## trigonal MgCd2SeTe2 (P3m1, #156)
r2SCAN results
unit-cell parameter a: 4.508 Å
c-axis lattice parameter: 22.07 Å

## monoclinic Sc2FeZnC (scandium iron zinc carbide) (C2/m, #12)
r2SCAN results
unit-cell parameter a: 6.445 Å
length of lattice vector b: 6.444 Å
c-axis lattice parameter: 3.603 Å
density ρ: 4.952 g/cc
average nearest-neighbour interatomic distance: 2.213 Å
average distance between C and its 2 nearest neighbours: 1.802 Å

## thortveitite-type In2Ge2O7 (C2/m), Be substituting for In, 1 in 6
r2SCAN results
unit-cell parameter a: 6.324 Å
length of lattice vector b: 9.029 Å
c-axis lattice parameter: 4.908 Å
average distance from the dopant site to its 6 nearest neighbors: 2.096 Å
relative change in volume per atom: -3.443 %

## Sc4O5 (I4/m)
r2SCAN results
unit-cell parameter a: 6.947 Å
c-axis lattice parameter: 4.335 Å
density ρ: 4.125 g/cc
average nearest-neighbour interatomic distance: 2.149 Å
closest atom–atom distance: 2.149 Å